Computed values

formula; case; method; remark; result
corundum (Al2O3); O interstitial (O_i), charge -1, spin 1/2, about C2 symmetry, nucleus: Al with 7 O at 1.85 to 2.14 Å, 1.85 Å from the atom with the most spin, mean of 2 alike; r2SCAN on HSE06 geometries; this charge is never the stable one; "²⁷Al quadrupolar coupling constant 2.17 MHz; ∫(ρ↑ − ρ↓) dV over the atom's Voronoi cell -0.007 electrons"
wurtzite AlN; N vacancy defect adjacent to an O-on-N substitution (v_N–O_N), charge -1, spin 1/2, about Cs symmetry, nucleus: Al with 4 N at 1.88 to 1.91 Å, 3.44 Å from the atom with the most spin, mean of 2 alike; PBEsol on HSE06 geometries; the sign means little, as η is near 1; ²⁷Al quadrupolar coupling constant -2.66 MHz